crystal; case; theory; remark; apparent activation energy relative to the gas-phase reactant [eV]
*SiH₄ → *SiH₃ + *H on Ru(0001) predosed with fluorine to 11.8 atoms nm⁻²; 1.02 nm² cell; r2SCAN+rVV10//rev-vdW-DF2; "the same calculation in rev-vdW-DF2 missed its lab check on clean surfaces' barriers; the barrier may be too high, as the path starts above the reactants' lowest state; the layer rearranges into a higher form than its reference, and a lower one may exist; a lower path, on which other bonds change too, may exist; the barrier may be too low, as DFT didn't follow the whole path; any barrier to entering the layer is left out"; -0.49
the reaction CH3CH2OH* → CH2CH2OH* + H* on Mo(110) precovered with 1.7 PhEt per nm²; 1.75 nm² cell, PhEt: ethylbenzene; rev-vdW-DF2; "this method missed its lab check on clean surfaces' barriers; the search may have missed a lower arrangement of the layer; any barrier to entering the layer is left out"; -0.03